First-principles data

When CsCl-type RuSi [Pm-3m] (r2SCAN structure) is calculated with r²SCAN+SOC + Boltzmann transport with a constant mean free path (remark: not checked against measurements), the relative resistivity change in a transverse magnetic field (orbital effect, averaged over three axes, B times mean free path of 100 T nm) is 2.9 %, the relative resistivity change in a transverse magnetic field (orbital effect, averaged over three axes, B times mean free path of 1000 T nm) is 58 %, the longitudinal orbital MR ratio [ρ(B) − ρ(0)]/ρ(0) at Bℓ = 100 T nm, three-axis mean is 2.1 % and the longitudinal orbital MR ratio [ρ(B) − ρ(0)]/ρ(0) at Bℓ = 1000 T nm, three-axis mean is 28 %.
When the gas-phase reaction Zr2I8 → 2 ZrI4 is calculated with rev-vdW-DF2//PBE0-D3(BJ) (remark: not checked against measurements), the ΔH_diss at 298 K is 19.9 kJ mol⁻¹.
We ran r²SCAN+rVV10//rev-vdW-DF2 on the reaction CCHCHCCHC* → CHCCHCHC* + C* on Ru(10-11) (remark: the same calculation in rev-vdW-DF2 missed its lab check; the barrier may be too low, as DFT didn't follow the whole path) and found that its activation barrier relative to the adsorbed reactant is 1.35 eV.
We ran HSE06 ΔSCF on r²SCAN+rVV10 geometries on a C atom (bonded to H and 2 C; one of 4 alike) of intact adsorbed benzotriazole on dried amorphous SiO₂ substrate with exposed, strained silicon sites and 1.4 × 10¹⁴ free OH groups per cm² (areal coverage of 0.69 per square nanometer) (remark: its lab check passed, but had no case like this; one small patch, and a learned potential made the glass; the surface is metastable, as it has a lower form) and found that its E_B(C 1s) (adsorbate-free surface E_vac = 0, calibrated to one experimental line) is 291.43 eV.
When the reaction VOBr₃(g) + e⁻ → VBr₃⁺(g) + O⁻(g) + e⁻ is calculated with ωB97M-V//ωB97X-D3(BJ) (remark: not checked against measurements; unsure, as CCSD(T) disagrees), the thermochemical threshold at 0 K is 12.82 eV.
When a Ga dangling bond (backed by three N) with added Cl near the interface of Al2SiO5 on GaN(0001) (d = 0.8 Å into GaN, interface 1: Ga-polar GaN(0001)/Al₂SiO₅) is calculated with hybrid DFT (HSE06) (remark: one site in one model), the net spin polarization N↑ − N↓ in charge state +1 is 1 μB, the d(Cl–Ga), shortest bond of the Cl atom, q = +1 is 2.277 Å, the intrinsic atomic orbital (IAO) partial charge of Cl in charge state +1 is -0.01 e and the largest atomic Hirshfeld spin population, on O, charge state +1 is 0.62 μB.
We ran PBE0-D3(BJ) on the gas-phase reaction W(NtBu)2H(NMe2) → W(NtBu)2 + HNMe2 (remark: not checked against measurements; the saddle lies below the separated products) and found that its one-step enthalpic barrier at 298 K is 218.5 kJ mol⁻¹ and its entropy of activation at 298 K and 1 bar (one step) is 0 J/(mol K).
We ran hybrid DFT (HSE06) on an O vacancy holding two H in amorphous In-Zn oxide (In:Zn = 5:1) (remark: a learned potential made the glass; not checked against measurements; the RPA puts such levels lower in energy) and found that its standard deviation among sites of the thermodynamic charge transition level (+2/0) is 0.18 eV and its standard deviation of the (+2/0) charge transition level over sites, after any downhill hop in each charge state is 0.18 eV.
We ran transition-state theory on ωB97M-V//PBE0-D3(BJ) on the gas-phase reaction GeH4 + H2O → GeH3(OH) + H2 (remark: not checked against measurements; the barrier from the reactants' complex may be much higher) and found that its base-10 logarithm of the per-molecule reaction rate in s⁻¹ at 200 °C and p(co-reactant) = 100 Pa is -17.8, its base-10 logarithm of the per-molecule reaction rate in s⁻¹ at 300 °C and p(co-reactant) = 100 Pa is -13.9 and its base-10 logarithm of the per-molecule reaction rate in s⁻¹ at 400 °C and p(co-reactant) = 100 Pa is -11.2.
When surface-bound Ir(CH₂CHCH₂)(CO)₃ on IrSi (011) in the b < a < c axis setting, Si-terminated is calculated with rev-vdW-DF2 (remark: this method missed its lab check), the adsorption energy, with more negative values meaning stronger binding is -2.93 eV and the ΔE_f [Ir(s), CH₄(g), H₂O(g), H₂(g) reference] is 6.77 eV.
We ran PBEsol ΔSCF on HSE06 geometries on an O atom (bonded to 1 H at 0.96 Å and 2 Hf at 2.09 to 2.11 Å; bonded to the added H; 0.3 Å into the monoclinic HfO2 from the interface) at interstitial H (charge +1; 0.4 Å into the amorphous SiO2 from the interface) in a stack of monoclinic-phase (001) HfO₂ on top of a-SiO₂ (remark: atoms' shifts narrowly missed their lab check; one small model of the interface) and found that its ΔBE of O 1s (reference: mean line inside monoclinic HfO₂, defect absent) is 1.83 eV, its O 1s initial-state BE shift relative to the average for atoms inside pristine monoclinic HfO₂ is 0.89 eV and its final-state relaxation contribution to the O 1s BE shift relative to the average for atoms inside pristine monoclinic HfO₂ is 0.94 eV.
When atomic N adsorbed on bare hexagonal La2O3(0001) (surface concentration 0.83E14 cm-2) is calculated with rev-vdW-DF2//r²SCAN+rVV10 (remark: not checked against measurements; a bond of the surface opens), the E_ad (negative values indicate attraction to the surface) is -2.31 eV and the adsorption energy relative to ½ N₂ is 2.85 eV.
When the substitution of NH₃ for H₂O in aqueous [Pb(H₂O)₆]²⁺ to form [Pb(NH₃)(H₂O)₅]²⁺ is calculated with PBE0-D3(BJ)/SMD//B3LYP-D4 with 12 explicit outer waters (remark: the same calculation in ωB97M-V/SMD missed its lab check; the method's mean absolute error on like measurements is 2.2 log units), the common logarithm of the equilibrium binding constant at 25 °C is 3.3.
We ran ωB97M-V//ωB97X-D3(BJ) on gaseous C6H4 (SMILES c1ccccc#1) (remark: not checked against measurements) and found that its adiabatic ionization energy is 9.37 eV.
We ran harmonic transition-state theory on r²SCAN+rVV10//rev-vdW-DF2 on the reaction Mo(NH2)Br* → Mo(NH2)* + Br* on Mo/N-terminated β-Mo2N(001) (remark: the same calculation in rev-vdW-DF2 missed its lab check on barriers; the program warned about an electronic state) and found that its log₁₀ of the forward rate constant k_f (s⁻¹) at 200 °C is 7.6, its log₁₀ of the forward rate constant k_f (s⁻¹) at 300 °C is 8.5 and its log₁₀ of the forward rate constant k_f (s⁻¹) at 400 °C is 9.2.
When the gas-phase dissociative ionization e⁻ + HfCp2 → HfCp⁺ + Cp + 2 e⁻ is calculated with B2GP-PLYP-D3(BJ)//ωB97X-D3(BJ) (remark: not checked against measurements; a ground state's spin is unsure), the thermochemical threshold at 0 K is 10.71 eV.
We ran HISS + one-dimensional multiphonon theory with HSE06 coupling on a selenium substitutional in silicon (overall spin moment 1 μB when the defect charge is +1, 0 μB when it is 0) (remark: from an extrapolated curve; other routes probably dominate; such values missed their lab check badly, and real capture can be far faster) and found that its electron-capture cross section of the +1 charge state at 300 K, direct multiphonon process is 1.3e-16 cm².
When an m-Hf₀.₅Zr₀.₅O₂ (-101) slab in vacuum (P21/c, 16 cation layers) (Hf/Zr/Hf/Zr plane sequence, bare faces) is calculated with one-shot HSE06 on r²SCAN+rVV10 orbitals and geometries (remark: not checked against measurements; the k-mesh can miss a band edge), the bulk-referenced electron affinity (average of the two surfaces) is 2.17 eV.
When a Zn atom (bonded to 4 O; 3.94 Å from the defect) at an O vacancy (charge +2; the missing O was bonded to 1 In, 1 Ga and 2 Zn; nearest metals In at 2.2 Å, Ga at 2.4 Å, Zn at 2.4 Å, Zn at 2.5 Å and In at 3.6 Å) in InGaZnO₄ quenched into the amorphous state at 270 K ps⁻¹ is calculated with HSE06 on r²SCAN geometries (remark: such values missed their lab check; a learned potential made the glass), the QCC C_Q for Zn-67 is 27.9 MHz.
We ran PBE0-D3(BJ)//ωB97X-D3(BJ) on gaseous Mo(NH2)⁻ (quintet, anion of: amidomolybdenum) and found that its spin-state electronic energy gap (septet minus quintet) is 0.13 eV.
When a free-standing (100) film of 10 cation layers cut from rutile (P42/mnm) GeO2 (bare) is calculated with PBEsol on r²SCAN+rVV10 geometries (remark: not checked against measurements), the γ_surf (mean of both faces) is 1.03 J/m2, the formation energy from the bulk rutile polymorph (P42/mnm) is 162.9 meV per cation and the absolute vacuum-level difference between the two surfaces is 0.00 eV.
When heavily Sn-doped 4H-SiC (P6_3mc) with 6.25% substitution on the C sublattice (3.0×10²¹ cm⁻³) (neutral dopants periodically arranged on hexagonal sites (4 Si neighbors, symmetry 3m), undoped lattice constants from r2SCAN, SOC omitted) is calculated with HSE06 on r²SCAN geometries (remark: not checked against measurements; another form is close in energy, and other methods may prefer it; the doped cell is a semimetal), the theoretical mean energy of the third-lowest impurity band in the gap (above the valence band edge) is 2.15 eV, the theoretical bottom of the third-lowest impurity band in the gap (above the valence band edge) is 1.49 eV, the theoretical top of the third-lowest impurity band in the gap (above the valence band edge) is 3.47 eV, the filling of the third-lowest impurity band in the gap is 89 %, the share on Sn of the third-lowest impurity band in the gap is 30 % and the share on Sn's neighbors of the third-lowest impurity band in the gap is 25 %.
When the gas-phase dissociative ionization e⁻ + WMe4 → WMe3⁺ + CH3 + 2 e⁻ is calculated with ωB97M-V//ωB97X-D3(BJ) (remark: not checked against measurements; a ground state's spin is unsure), the thermochemical threshold at 0 K is 9.92 eV.
We ran ωB97X-D3(BJ) on gaseous Ru(acac)2(CO)⁻ (doublet, anion of: bis(acetylacetonato)(carbonyl)ruthenium) and found that its energy of zero-point vibrations is 6.373 eV.